| crystal | system | theory | Hirshfeld charge on each OH group [e] | Hirshfeld charge on the P atom [e] | Hirshfeld charge on the O atom that bears no H [e] | Hirshfeld charge on the C atom that bears no H [e] | least positive Hirshfeld charge on one CH group [e] | most positive Hirshfeld charge on one CH group [e] |
|---|---|---|---|---|---|---|---|---|
| gaseous PhPO3H2⁺ | doublet, cation of: phenylphosphonic acid | ωB97X-D3(BJ) | -0.01 | 0.52 | -0.39 | -0.04 | 0.11 | 0.23 |